{"compound": "SnGa2SiS6", "space_group": "P1", "method": "r²SCAN+rVV10", "largest coupling of a longitudinal thickness vibration [%]": 15.7, "largest longitudinal piezoelectric strain coefficient [pC/N]": 52.4, "largest longitudinal piezoelectric stress coefficient [C/m²]": 0.77, "largest longitudinal piezoelectric voltage coefficient [mV m/N]": 350.5, "hydrostatic piezoelectric coefficient [pC/N]": 17.1, "largest piezoelectric shear coefficient [pC/N]": 79.3}
{"compound": "PrSrTeBr3", "space_group": "P4mm", "method": "r²SCAN+rVV10", "remark": "4f moments left out", "net moment [μB per atom]": 0.00}
{"compound": "InSCl", "space_group": "Pmmn", "method": "DD-RSH-CAM with spin-orbit coupling", "computed band gap [eV]": 3.28}
{"compound": "Ta2SrCs2O7", "space_group": "P-1", "method": "r2SCAN", "volume [Å³ per atom]": 21.9}
{"compound": "chalcopyrite GaCuTe2", "experimental value": "refractive index 2.83 (at 2480 nm)", "method": "r²SCAN+rVV10 with independent particles and HSE06's gap, at long wavelengths", "long-wave birefringence by independent particles": 0.017, "long-wave refractive index by independent particles": 3.19}
{"compound": "LiHgRhF6", "space_group": "P-31c", "system": "temperature: 300", "method": "Boltzmann equation in PET-MAD, on a structure that the potential relaxed and DFT didn't", "share of the lattice thermal conductivity that is tunnelling between modes at 300 K by the Boltzmann equation in a learned potential [%]": 16, "share of the heat-carrying phonons' scattering that is by four-phonon collisions at 300 K by the Boltzmann equation in a learned potential [%]": 12, "free path beyond which half of the heat is carried at 300 K by the Boltzmann equation in a learned potential [nm]": 19.3}
{"compound": "CaHfB2O6", "space_group": "R-3", "method": "r2SCAN", "remark": "without LO-TO splitting", "top optical phonon [cm⁻¹]": 1248}
{"compound": "NbOBrCl", "space_group": "C2/c", "system": "gap: HSE06, wavelength: 496, thickness: 500", "method": "r²SCAN with independent particles and HSE06's gap, at long wavelengths", "long-wave refractive index by independent particles": 2.24, "long-wave birefringence by independent particles": 0.410}
{"compound": "Ba3TiO6", "space_group": "P4/mmm", "method": "r2SCAN", "density [g/cm³]": 5.67, "energy above competing phases [meV/atom]": 51, "cohesive energy [eV/atom]": 5.66}
{"compound": "PtPdP4", "space_group": "P2_1/c", "method": "HSE06", "volume [Å³ per atom]": 15.4}
{"compound": "ThCoC2", "space_group": "Amm2", "method": "r2SCAN", "volume [Å³ per atom]": 13.1}
{"compound": "KP4O6Cl", "space_group": "P6/mmm", "method": "the Bethe-Salpeter equation (on r²SCAN's bands)", "binding energy of the lowest singlet exciton by the Bethe-Salpeter equation [eV]": 0.841, "height of the first bright exciton above the lowest singlet [meV]": 0.000, "total oscillator strength of the first bright exciton [per nm³]": 6.47, "best-polarised oscillator strength of the first bright exciton [per nm³]": 9.7, "height of the lowest singlet exciton above the lowest triplet [meV]": 708.6}